[DFT (r2SCAN)] AgCd2Li6 [R-3m]: volume = 17 Å³ per atom